Computed values

Calculations on orthorhombic Ti₃Pt₂PdCu₂Al (Amm2) with SevenNet-l3i5 (machine-learned potential) yield a bulk modulus of 144 GPa.

With DFT-r2SCAN, we obtain for monoclinic AuInSe₄ (C2/m) a density of states within about 0.2 eV of the Fermi level of 0.213 states/eV per atom.

Calculations on Ti2ZrVGe2 (P-4m2) with DFT-r2SCAN yield a density of states within about 0.2 eV of the Fermi level of 0.859 states/eV per atom.

Calculations on Cd2Zn3S2Se3 (Imm2) with DFT-r2SCAN yield an energy of formation of -0.84 eV/atom.

Calculations on M-type LuTaO4 (C2/c) (-1% uniaxial strain along [001]) with DFT-r2SCAN yield a lattice constant a of 6.897 Å, a lattice constant b of 10.87 Å, a lattice constant c of 4.975 Å, a density of 9.858 g/cm³, a mean distance to the nearest neighbour of 1.951 Å and a shortest distance from Ta to its first shell of neighbours of 1.861 Å. Measurements on unstrained LuTaO4 (phase not stated) find a density of 9.75 g/cm³.

Calculations on orthorhombic Co₄Al₂InGe (Pmmm) with rVV10 yield a net moment of 0.21 μB/atom.

Calculations on rhombohedral HfSn₃S₇Se (R3m) with DFT-PBEsol yield an energy of formation of -0.67 eV/atom.

Calculations on rhombohedral MgZn₃S₃Se (R3m) with LDA (VWN) yield a calculated smallest direct gap of 1.477 eV.

Calculations on orthorhombic NbCoMo₄ (Cmm2) with DFT-r2SCAN (remark: doubtful: a missing or small moment may come from starting with too little spin, or none) yield a density of 9.844 g/cm³, a mean distance to the nearest neighbour of 2.588 Å, a lattice constant a of 3.237 Å, a lattice constant b of 4.317 Å, a lattice constant c of 12.93 Å and a mean distance from the Co site to its 8 nearest neighbours of 2.590 Å.

With DFT-r2SCAN, we obtain for hexagonal TaNi₅ (P-62m) (-3% uniaxial strain along [0001]) an energy relative to the unstrained cell of 10.18 meV/atom and a uniaxial stress, positive in tension of -9.548 GPa.

Calculations on tetragonal Co₅Ni (P4/mmm) with MEAM (force field) yield a shear modulus (Hill average) of 87.96 GPa, a Young's modulus (Hill average) of 229.8 GPa, an elastic constant C11 of 329.9 GPa, an elastic constant C12 of 106.8 GPa, an elastic constant C13 of 156.2 GPa and an elastic constant C33 of 281.2 GPa.

With PET-OMAD-S (machine-learned potential), we obtain for CdZn5S5Se (P3m1) an energy of formation of -0.75 eV/atom.

Calculations on rhombohedral K₂InBiI₆ (R3) with DFT-HSE06 yield an energy of formation of -1.04 eV/atom.

With SevenNet-l3i5 (machine-learned potential), we obtain for trigonal Ti₆O (P-31m) (-2% biaxial strain in the (11-20) plane) an energy relative to the unstrained cell of 7.633 meV/atom and a mean in-plane stress, positive in tension of -3.978 GPa.

With optB88-vdW, we obtain for triclinic AuN₂Te (P-1) a mean electron mass of 0.85 m_e.

Calculations on triclinic Bi₃SbS₄Br₄ (P1) with SevenNet-0+D3(BJ) (machine-learned potential) (remark: without LO-TO splitting) yield a top optical phonon of 297 cm-1.

With SevenNet-0 (machine-learned potential), we obtain for triclinic Ga₂Si₂S₃O₃ (P1) a volume of 17.3 Å³/atom.

With rVV10, we obtain for β-As2Te3 (R-3m) (-1.5% uniaxial strain along [0001]) a lowest optical phonon at the zone centre (negative if imaginary) of -50.53 cm⁻¹.

With PET-OMAD-S (machine-learned potential), we obtain for rhombohedral Rb₂InBiI₆ (R3) (remark: without LO-TO splitting) a top optical phonon of 104 cm-1.

Calculations on hexagonal Ir₃Ni (P-6m2) with DFT-PBEsol yield a volume of 13.3 Å³/atom.

Calculations on tetragonal La₅YIn₂N₂ (I4/mmm) with DFT-HSE06 yield an elastic constant C33 of 138.3 GPa, an elastic constant C44 of 53.30 GPa, a Poisson's ratio (Hill average) of 0.223, a longitudinal speed of sound in a polycrystal of 4.621 km/s, a transverse speed of sound in a polycrystal of 2.757 km/s and an elastic Debye temperature of 305.7 K.

With DFT-r2SCAN, we obtain for cubic Pd₇Cd (Fm-3m) a density of 11.59 g/cm³, a mean distance to the nearest neighbour of 2.790 Å, a lattice constant a of 7.891 Å and a mean distance from the Cd site to its 12 nearest neighbours of 2.790 Å.

With PET-OMAD-S (machine-learned potential), we obtain for Pd3Mg (I4/mmm) a lowest optical phonon at the zone centre (negative if imaginary) of 127.4 cm⁻¹.

Calculations on SnClBr3 (Cc) with HSE06+D3(BJ) yield an energy of formation of -0.95 eV/atom.